Computed values

Within r2SCAN + T-matrix and Boltzmann transport, Ti on In's site in zinc-blende InAs in F-43m (charge +1, no free-carrier scattering) (remark: this method missed its lab check on dopants that give free carriers; the defect's scattering is probably a little low; the host's gap nearly or wholly closes in this functional) is found to have a phononic thermal conductivity at 300 K with 1 × 10¹⁷ defects per cubic centimeter of 24.2 W/m·K, a κL at 300 K with 1 × 10¹⁸ defects/cm³ of 24.0 W/m·K, a 300 K lattice thermal conductivity at a defect density of 1E19 cm-3 of 22.6 W/m·K, a lattice contribution to the thermal conductivity at 300 K with 1 × 10²⁰ defects per cm³ of 15.9 W/m·K and a phonon thermal conductivity at 300 K and a defect density of 1 × 10²¹ cm⁻³ of 7.19 W/m·K.
Within rev-vdW-DF2, C2H2* → 2 CH* on Ir(211) is found to have a d(C–C) at the saddle point for the bond being cleaved of 2.00 angstrom, a transition-state imaginary-mode wavenumber with immobile slab atoms, sign dropped of 601 cm-1, a Q_ads^TS (Bader, net) of -0.54 e and an E_ZPE(TS) − E_ZPE(IS) of -0.09 eV.
Within HSE06 on r2SCAN geometries, an O atom (bonded to 2 In and 2 Zn; 3.80 Å from the defect) at interstitial H (charge -1; as a hydroxyl; nearest metals Ga at 2.5 Å, Ga at 2.6 Å, Ga at 2.6 Å, Ga at 2.6 Å and In at 2.6 Å) in amorphous indium gallium zinc oxide with an atomic ratio of In:Ga:Zn = 1:2:1 (remark: such values missed their lab check; a learned potential made the glass; metals trap two of the electrons, and in HSE06 such forms are almost never as stable as charge +1) is found to have a ¹⁷O quadrupole coupling constant (C_Q) of -1.49 MHz.
Within r2SCAN-D4//ωB97X-D3(BJ), the reactant complex of the gas-phase abstraction Ru(CH2CHCHCH2)(PhEt) + Cl → Ru(cyclo[C(CH2CH2)CHCHCHCHCH])(CH2CHCHCH2) + HCl (doublet; PhEt: ethylbenzene) (remark: not checked against measurements) is found to have an enthalpy at 298 K with respect to the infinitely separated reactants of -181.7 kJ/mol.
the gas-phase dissociative ionization e⁻ + SiCl3(dmae) → SiCl2(dmae)⁺ + Cl + 2 e⁻ (dmae: 2-dimethylaminoethoxo) was studied in ωB97M-V//ωB97X-D3(BJ) (remark: not checked against measurements), where its 0 K thermochemical limit for the reaction equals 9.31 eV.
a free-standing (001) slab of nonpolar orthorhombic (Pbcn) Hf0.5Zr0.5O2 with 4 cation layers (indexed on a 5.0 × 5.7 × 5.2 Å cell, Hf and Zr in alternate planes, bare) was studied in r2SCAN+rVV10 (remark: not checked against measurements), where its effective CN in cation plane 1, numbered from the surface inward and averaged over both faces equals 4.55 and its effective CN in cation plane 2, numbered from the surface inward and averaged over both faces equals 5.8.
Within B3LYP-D4/C-PCM, the third transition state in the aqueous cleavage of the Si-N bond of Si(NH2)2F-NHSiH3 (a cluster model of silicon nitride) by F⁻ (2 further explicit waters, etchant at 1 mol/L, associative path; at this point: Si-F forms) is found to have an interatomic distance r(Si-N) for the bond to the departing group of 1.759 angstrom, a magnitude of the imaginary frequency ν‡ of 144 cm-1, an incipient Si–F bond length of 2.376 angstrom and a ∠(forming bond, bond to LG) of 171 deg.
Hf0.5Zr0.5O2 (polar orthorhombic Pca2₁) doped with La on 12.5% of the cation sublattice and charge-balanced by vacancies on 3.12% of O sites ((111) film at 0% biaxial strain, one quasi-random Hf14Zr14La4O62 cell, single domain, axis 1 the long one and 3 along the polarization as counted from fluorite) was studied in DFT (PBEsol) (remark: not checked against measurements; functionals disagree widely), where its e33 piezoelectric coefficient equals -0.45 C m⁻².
an atomic C overlayer on Si-terminated IrSi(011), with axes b < a < c (1.57 nm² cell) was studied in r2SCAN+rVV10//rev-vdW-DF2 (remark: not checked against measurements), where its average formation energy per adsorbed species at 0.6 per square nanometre, relative to CH4 and H2 in the gas phase equals 2.96 eV and its average formation energy per adsorbed species at 2.5 per square nanometre, relative to CH4 and H2 in the gas phase equals 2.92 eV.
Within rev-vdW-DF2//r2SCAN+rVV10, the reaction AsH3(g) → AsH2* + H* (dissociative adsorption) at the two atoms of one dimer (bare Si and bare Si) on clean Si(001)-(2×1) surface with one C substituted just below the reaction site (2.36 nm² cell) (remark: r2SCAN+rVV10 missed its lab check on barriers) is found to have a forward reaction barrier from the adsorbed state of 0.47 eV, an apparent activation energy (TS relative to the separated reactants) of -0.23 eV and a reverse barrier of 2.22 eV.
Within RPBE on rescaled rev-vdW-DF2 geometries, As in place of one Co atom 0.7 Å below the Si-terminated CoSi2(111) surface (As relaxes off the site) (remark: the same calculation in rev-vdW-DF2 missed its lab check on pure metals; the thin clean slab is slightly more stable with its upper planes slid) is found to have an E_sub (As from AsH3(g) − 3/2 H2(g), Co to FM bulk Co) of 0.61 eV and a ΔE_seg (this site minus the equivalent site at 3.8 Å depth) of -1.23 eV.
Within r2SCAN meta-GGA, Y substituting for Si (Y_{Si}) in quartz (silicon dioxide) in P3_221, No. 154 (charge -1) (remark: such values missed their lab check) is found to have an initial-state chemical shift of the oxygen 1s binding energy for one atom 3.9 Å from the centre of the defect, referenced to the perfect lattice of -0.71 eV.
Within HSE06 on r2SCAN geometries, an In atom (bonded to 6 O; 3.53 Å from the defect) at an O vacancy holding two H (charge 0; as two H on metals; the missing O was bonded to 2 In, 1 Ga and 1 Zn; nearest metals Ga at 1.8 Å, In at 2.2 Å, In at 2.3 Å, Zn at 2.3 Å and In at 3.6 Å) in amorphous InGaZnO4 (cooled at 270 K/ps) (remark: such values missed their lab check, which had only other elements; a learned potential made the glass) is found to have a QCC C_Q for In-115 of -234 MHz.
the product complex of the gas-phase ligand exchange WF6 + Al(N(CH3)2)3 → W(N(CH3)2)F5 + Al(N(CH3)2)2F (singlet) was studied in ωB97M-V//ωB97X-D3(BJ) (remark: not checked against measurements), where its enthalpy at 298 K with respect to the infinitely separated reactants equals -154.5 kJ/mol.
An F atom (bonded to C; F-C 1.35 Å; one of 2 alike) of intact adsorbed hexafluorobutadiene on adsorbate-free Ru (0001) facet (coverage 0.99 per nm²) was studied in r2SCAN ΔSCF on r2SCAN+rVV10 geometries (remark: not checked against measurements), where its core-level shift (CLS) of F 1s, after addition of the surface's pre-adsorption work function, with respect to F bonded to C and 1.31 Å from its heavy neighbour in the free C4F6 molecule equals -3.75 eV, its initial-state part of the F 1s shift (relative to F bonded to C in gaseous C4F6, 1.31 Å from its heavy neighbour, after adding the adsorbate-free surface's work function) equals -1.00 eV and its final-state (screening) part of the F 1s shift (relative to F bonded to C in gaseous C4F6, 1.31 Å from its heavy neighbour, after adding the adsorbate-free surface's work function) equals -2.75 eV.
Within PBEsol + Boltzmann transport with a constant relaxation time, the Li-Ag-Sn compound Li2AgSn2 in I4_1/amd, No. 141 (r2SCAN structure) (remark: the same calculation in r2SCAN missed its lab check on Hall coefficients for a constant mean free path) is found to have an ordinary Hall coefficient for B ∥ a and ωcτ ≪ 1 at 295 K (RH < 0 for electrons) of 4.28 ×10⁻¹⁰ m³/C, an ordinary weak-field Hall coefficient at 295 K with the field along the c axis (negative for electron-like carriers) of 2.76 ×10⁻¹⁰ m³/C and a direction-averaged ordinary low-field Hall coefficient RH at 295 K (negative for electrons) of 3.77 ×10⁻¹⁰ m³/C.